Simulation summary

Gd$_{3}$U$_{2}$O$_{10}$ in Cm / HSE06 / computed band-gap energy: 2.33 eV